Within TASK, oxygen vacancy with 2 incorporated hydrogen atoms near the interface of monoclinic HfO2(001) on amorphous SiO2 (located in the monoclinic-phase HfO2, 0.2 Å off interface #1) (remark: one site in one model; a nearby site is lower; a lower state of another sort isn't counted; includes a wider rearrangement of the stack; the same calculation in HSE06 missed its lab check) is found to have a Fermi level above the monoclinic HfO2 VBM at which charge states +2 and 0 have equal formation energy of 3.27 eV.